{"formula": "Rh (rhodium)", "sg": "Fm-3m", "case": "germanium on a rhodium site at a coherent twin boundary (CTB) on (111)", "xc": "PBEsol on r2SCAN geometries", "remark": "not checked against measurements", "segregation energy to the near-fault site favored by r2SCAN, though not by this method, with negative values indicating binding [eV]": -0.053}
{"formula": "one tin atom incorporated on the aluminum sublattice in the outermost plane of the aluminum-terminated (100) face of NiAl", "xc": "RPBE on rescaled rev-vdW-DF2 geometries", "remark": "the same calculation in rev-vdW-DF2 missed its lab check on pure metals", "energy of segregation from the corresponding site 5.7 Å deep to this site (negative if favorable) [eV]": -1.95}
{"formula": "single Zr-for-Si substitution 0.4 Å under the terminating Sc plane of ScSi(010)", "case": "axes c < a < b", "xc": "BEEF-vdW on rescaled rev-vdW-DF2 geometries", "remark": "the same calculation in rev-vdW-DF2 missed its lab check on pure metals; not fully relaxed; reference state: run without spin, though it may be magnetic", "energy of segregation from the corresponding site 5.4 Å deep to this site (negative if favorable) [eV]": -0.70}
{"formula": "Al3Sc (scandium trialuminide)", "sg": "Pm-3m", "case": "gallium on an aluminum site at a coherent twin boundary (CTB) on (111), a mirror twin", "xc": "PBEsol on rescaled r2SCAN geometries (VASP)", "remark": "not checked against measurements", "E_seg at the site nearest the fault plane, negative for binding [eV]": -0.034}
{"formula": "SiC (silicon carbide)", "sg": "P6_3mc", "case": "Cu_i at a (4,1)-type SF on the (0001) plane, 4H polytype, Zhdanov numbers counted towards the Si face, charge +1", "xc": "HSE06 on r2SCAN geometries (VASP)", "remark": "not checked against measurements; uncertain by about 0.005 eV from the potential step across the fault", "segregation energy at the lowest site near the fault centre, negative if bound, from the lower-energy side of the polar fault [eV]": 0.008}
{"formula": "Sc_Si defect 3.0 Å beneath the Co/Si-terminated (100) surface of CoSi", "xc": "RPBE on rescaled rev-vdW-DF2 geometries", "remark": "the same calculation in rev-vdW-DF2 missed its lab check on pure metals", "energy of segregation from the corresponding site 4.4 Å deep to this site (negative if favorable) [eV]": -0.09}
{"formula": "Au", "sg": "Fm-3m", "case": "Te on Au's site at the coherent twin boundary on (111)", "xc": "r2SCAN (VASP)", "remark": "not checked against measurements", "E_seg at the site nearest the fault plane, negative for binding [eV]": -0.066}